| formula | symmetry | case | theory | remark | net spin moment of the cell [μB] | largest spin moment on one atom [μB] |
|---|---|---|---|---|---|---|
| Ca$_{3}$STe$_{2}$ | P$\bar{3}$m1, trigonal | neutral lithium interstitial, 24-atom cell | DFT-LDA | doubtful | 0.000 | 0.000 |
| In2Ga5P7 | Cm | Hf substituting for In (site 2 of 2), 1 in 4 | r2SCAN+rVV10 | - | 0.918 | 0.301 |
| zinc-blende GaN | F-43m | neutral Ga vacancy, 32-atom cell | DFT-LDA | - | 2.999 | 0.225 |
| KCrS$_{2}$O$_{8}$ | P$\bar{3}$, trigonal | vanadium at the sulfur position, 1 in 6 | r²SCAN | - | 8 | 2.257 |